Simulation summary

An O atom (bonded to 1 In, 2 Ga and 1 Zn at 1.94 to 2.22 Å) in amorphous In-Ga-Zn oxide (In:Ga:Zn = 1:1:2) (defect-free, quenched sample 1) was studied in r²SCAN with semicore states (remark: such values missed their lab check; a learned potential made the glass), where its ¹⁷O quadrupole coupling C_Q (eQV_zz/h) equals -1.43 MHz.
Within LAK on r²SCAN geometries, an O atom (bonded to 1 Ga and 3 Zn at 1.88 to 2.16 Å) in amorphous In-Ga-Zn oxide (In:Ga:Zn = 1:3:6) (defect-free, quenched sample 2) (remark: such values missed their lab check; a learned potential made the glass; the sign means little, as η is near 1) is found to have a ¹⁷O quadrupole coupling C_Q (eQV_zz/h) of -2.06 MHz.
Within r2SCAN meta-GGA, an O atom (bonded to 2 In, 1 Ga and 1 Zn at 1.85 to 2.37 Å) in amorphous InGaZnO4 of low density (4.75 g/cm³) (defect-free, quenched sample 5) (remark: such values missed their lab check; a learned potential made the glass) is found to have a ¹⁷O quadrupole coupling C_Q (eQV_zz/h) of -2.19 MHz and a quadrupolar asymmetry parameter ηQ of 0.70.
Within r2SCAN meta-GGA, an O atom (bonded to 3 In and 1 Zn; 3.86 Å from the defect) at interstitial H (charge +1; as a hydroxyl; nearest metals Ga at 2.5 Å, Zn at 2.6 Å, In at 2.8 Å, In at 2.8 Å and In at 3.0 Å) in amorphous In-Ga-Zn-O (In:Ga:Zn = 2:2:1) (remark: such values missed their lab check; a learned potential made the glass) is found to have a ¹⁷O quadrupole coupling C_Q (eQV_zz/h) of -2.56 MHz and a quadrupolar asymmetry parameter ηQ of 0.74.
An O atom (bonded to 3 In and 1 Ga; 3.22 Å from the defect) at interstitial H (charge -1; as a hydroxyl; nearest metals Ga at 2.5 Å, Zn at 2.7 Å, In at 2.7 Å, Zn at 3.1 Å and In at 3.2 Å) in amorphous In-Ga-Zn-O (In:Ga:Zn = 4:1:1) was studied in LAK on r²SCAN geometries (remark: such values missed their lab check; a learned potential made the glass; it may ionize in a larger cell; metals trap two of the electrons, and in HSE06 such forms are almost never as stable as charge +1), where its ¹⁷O quadrupole coupling C_Q (eQV_zz/h) equals -2.54 MHz.
Within r2SCAN meta-GGA, an O atom (neighbours Zn at 1.89 Å (which has 3 O), Zn at 1.98 Å (4 O), Zn at 2.06 Å (4 O), Zn at 2.17 Å (3 O); 3.3 Å from the defect) at an O vacancy holding one H (charge -1; as H on metal; the missing O was bonded to 4 Zn; nearest metals Zn at 1.7 Å, Zn at 2.1 Å, Zn at 2.2 Å, Zn at 2.7 Å and Ga at 3.1 Å) in amorphous Ga-Zn mixed oxide with a molar Ga-to-Zn ratio of 1:5 (remark: such values missed their lab check; a learned potential made the glass; it may ionize in a larger cell; metals trap two of the electrons, and in HSE06 such forms are almost never as stable as charge +1) is found to have a ¹⁷O quadrupole coupling C_Q (eQV_zz/h) of 1.79 MHz and a quadrupolar asymmetry parameter ηQ of 0.38.
An O atom (bonded to 1 In, 1 Ga and 2 Zn at 1.85 to 2.25 Å) in amorphous In-Ga-Zn-O (In:Ga:Zn = 3:1:2) (defect-free, melt-quenched sample 3) was studied in LAK on r²SCAN geometries (remark: such values missed their lab check; a learned potential made the glass), where its ¹⁷O quadrupole coupling C_Q (eQV_zz/h) equals -2.60 MHz.
Within r2SCAN meta-GGA, an O atom (bonded to 1 In and 2 Ga at 1.85 to 2.08 Å) in amorphous In-Ga mixed oxide with a molar In-to-Ga ratio of 1:2 (defect-free, melt-quenched sample 2) (remark: such values missed their lab check; a learned potential made the glass) is found to have a ¹⁷O quadrupole coupling C_Q (eQV_zz/h) of 5.23 MHz and a quadrupolar asymmetry parameter ηQ of 0.62.
Within r2SCAN meta-GGA, an O atom (bonded to 1 In and 3 Zn; 3.10 Å from the defect) at an O vacancy holding one H (charge +1; as H on metal; the missing O was bonded to 2 Ga and 1 Zn; nearest metals Ga at 1.9 Å, Zn at 1.9 Å, Ga at 2.4 Å, Ga at 3.7 Å and Zn at 3.9 Å) in amorphous In-Ga-Zn-O (In:Ga:Zn = 1:3:2) (remark: such values missed their lab check; a learned potential made the glass) is found to have a ¹⁷O quadrupole coupling C_Q (eQV_zz/h) of -2.64 MHz and a quadrupolar asymmetry parameter ηQ of 0.66.
Within r2SCAN meta-GGA, an O atom (bonded to 3 In and 1 Ga; to 3 In without the defect; 2.74 Å from the defect) at an O vacancy holding one H (charge -1; as H on metal; the missing O was bonded to 2 In and 1 Ga; nearest metals In at 1.9 Å, In at 2.1 Å, Ga at 2.9 Å, In at 3.1 Å and Ga at 3.2 Å) in amorphous In-Ga-Zn-O (In:Ga:Zn = 4:2:3) (remark: such values missed their lab check; a learned potential made the glass; it may ionize in a larger cell; metals trap two of the electrons, and in HSE06 such forms are almost never as stable as charge +1; includes a lasting rearrangement of the glass; the sign means little, as η is near 1) is found to have a ¹⁷O quadrupole coupling C_Q (eQV_zz/h) of -1.49 MHz and a quadrupolar asymmetry parameter ηQ of 0.92.
Within LAK on r²SCAN geometries, an O atom (bonded to 1 In and 2 Ga; 3.46 Å from the defect) at interstitial H (charge -1; as H on metal; nearest metals Ga at 1.7 Å, Ga at 2.2 Å, In at 2.3 Å, In at 2.9 Å and Ga at 3.1 Å) in amorphous In-Ga mixed oxide with a molar In-to-Ga ratio of 1:1 (remark: such values missed their lab check; a learned potential made the glass; usually not the lowest form at this charge; includes a lasting rearrangement of the glass) is found to have a ¹⁷O quadrupole coupling C_Q (eQV_zz/h) of 2.90 MHz.
An O atom (bonded to 4 In; 2.84 Å from the defect) at an O vacancy holding one H (charge -1; as H on metal; the missing O was bonded to 4 In; nearest metals In at 1.7 Å, In at 1.9 Å, In at 2.2 Å, In at 3.1 Å and In at 3.7 Å) in amorphous In-Ga-Zn oxide (In:Ga:Zn = 10:1:1) was studied in HSE06 on r²SCAN geometries (remark: such values missed their lab check; a learned potential made the glass; it may ionize in a larger cell; metals trap two of the electrons, and in HSE06 such forms are almost never as stable as charge +1), where its ¹⁷O quadrupole coupling C_Q (eQV_zz/h) equals -1.48 MHz.
Within r2SCAN meta-GGA, an O atom (bonded to 1 In and 3 Zn; 2.70 Å from the defect) at interstitial H (charge -1; as a hydroxyl; nearest metals In at 2.3 Å, Zn at 2.4 Å, Zn at 2.6 Å, In at 2.7 Å and Zn at 2.7 Å) in amorphous In-Zn mixed oxide with a molar In-to-Zn ratio of 1:3 (remark: such values missed their lab check; a learned potential made the glass; it may ionize in a larger cell; metals trap two of the electrons, and in HSE06 such forms are almost never as stable as charge +1) is found to have a ¹⁷O quadrupole coupling C_Q (eQV_zz/h) of -1.62 MHz and a quadrupolar asymmetry parameter ηQ of 0.36.
An O atom (bonded to 3 In and 1 Zn; 2.84 Å from the defect) at an O vacancy (charge 0; the missing O was bonded to 4 In; nearest metals In at 1.7 Å, In at 1.9 Å, In at 2.4 Å, In at 2.7 Å and In at 3.6 Å) in amorphous In-Ga-Zn-O (In:Ga:Zn = 2:1:1) was studied in LAK on r²SCAN geometries (remark: such values missed their lab check; a learned potential made the glass), where its ¹⁷O quadrupole coupling C_Q (eQV_zz/h) equals 2.89 MHz.
Within r2SCAN meta-GGA, an O atom (bonded to 3 In and 1 Zn; 3.43 Å from the defect) at interstitial H (charge -1; as a hydroxyl; nearest metals Zn at 2.6 Å, In at 2.8 Å, In at 2.9 Å, In at 3.1 Å and In at 3.1 Å) in amorphous In-Ga-Zn oxide (In:Ga:Zn = 5:1:3) (remark: such values missed their lab check; a learned potential made the glass; metals trap two of the electrons, and in HSE06 such forms are almost never as stable as charge +1; includes a lasting rearrangement of the glass) is found to have a ¹⁷O quadrupole coupling C_Q (eQV_zz/h) of -2.26 MHz and a quadrupolar asymmetry parameter ηQ of 0.77.
Within HSE06 on r²SCAN geometries, an O atom (bonded to 3 In at 2.04 to 2.10 Å) (the 3rd highest in coupling of 3 such) in amorphous In2O3 (a-In2O3) (defect-free, melt-quenched sample 1) (remark: such values missed their lab check; a learned potential made the glass) is found to have a ¹⁷O quadrupole coupling C_Q (eQV_zz/h) of 3.78 MHz.